Computed values

formula  space group  system  method  remark  result
MgYNi2Si2  P-3m1  (11-20) surface, 6.0 Å film  LDA  -  density of states within about 0.2 eV of the Fermi level 0.657 states/eV per atom
BaPtGa  P4/nmm, no. 129  -  r²SCAN  -  volume 25.3 Å³ per atom
ordered Ta0.5Nb2.5S4  Pm, no. 6  -  PBEsol  -  density of states within about 0.4 eV of the Fermi level 0.394 states/eV per atom; energy of mixing from Nb3S4 and Ta3S4 in the P63/m structure -2.245 meV/atom
Sr2ScGaO5  Cm  Pb substituting for Ga, 1 in 4  r²SCAN  -  net spin moment of the cell 1 μB; largest spin moment on one atom 0.182 μB
Zn3STe2  Imm2, no. 44  (010) surface plane, slab thickness = 12.4 Å  HSE06  -  electron affinity 3.42 eV
MgV2P2O10  C2/m, no. 12  neutral oxygen vacancy defect (Va(O)) (site 1 of 4), simulation box of 30 atoms  HSE06  doubtful  calculated widest gap near the Fermi level 2.496 eV
ordered W0.25Mo0.75Se2  P-6m2, no. 187  scandium-on-tungsten substitution (Sc(W)), 1 out of 4  LDA  -  calculated widest gap near the Fermi level 0.284 eV; calculated gap between filled and empty levels 0.000 eV
TiVO4  Imm2, no. 44  -  r²SCAN  -  volume 11.2 Å³ per atom
Ga2Al4AsSb5  C2, no. 5  neutral antimony vacancy defect (Vac(Sb)) (site 1 of 5), 36-atom supercell, referenced to the pure elements  r²SCAN  -  defect formation energy 3.56 eV
Ti3WRu4  R-3m, no. 166  (11-20) surface plane, slab thickness = 10.8 Å  SevenNet-0 (machine-learned potential)  -  surface energy 1.68 J/m²
Ta5RhPt4  P4/mmm  (101) surface, 11.1 Å film  mBEEF  -  density of states within about 0.2 eV of the Fermi level 0.839 states/eV per atom
Ba2AuSb  Fm-3m, no. 225  (110) surface plane, slab thickness = 8.6 Å  HSE06  -  calculated smallest direct gap 0.781 eV
Sn2OF2  C2/m, no. 12  neutral tin vacancy defect (Vac(Sn)) (3-fold site), 30-atom supercell, referenced to the pure elements  MACE-MPA-0 (machine-learned potential)  doubtful: it includes the strain energy of another functional's geometry  defect formation energy 2.73 eV
K2LiScCl6  I4/m, no. 87  (100) surface plane, slab thickness = 6.9 Å  HSE06  -  electron affinity 1.75 eV
Zr6AlO  R-3, no. 148  -  PBEsol  -  bulk modulus 116 GPa
ordered ZnSe0.125Te0.875  P3m1, no. 156  neutral tellurium vacancy defect (Vac(Te)) (site 1 of 7), 48-atom supercell, referenced to the pure elements  HSE06  doubtful: it includes the strain energy of another functional's geometry  defect formation energy 3.44 eV